compound, space group, functional, remark, surface energy [J m-2]
Al7CuZr4 (01-11), No. 164, DFT (r2SCAN), -, 1.90
Al2Ga4SbAs5 (11-21), No. 156, r2SCAN+rVV10, -, 0.78
Ir2BaP4 (110), No. 139, DFT (r2SCAN), -, 0.59
MgBa2Se3 (001), No. 62, r2SCAN+rVV10, -, 0.56
MnLiSe2 (10-11), No. 164, DFT (r2SCAN), -, 0.36
In7GeCAs7S32 (100), No. 1, r2SCAN+rVV10, may be polar, 0.43
Pd2Nb (001), No. 139, DFT (r2SCAN), -, 2.12
VO2 (001), No. 129, DFT (r2SCAN), -, 0.29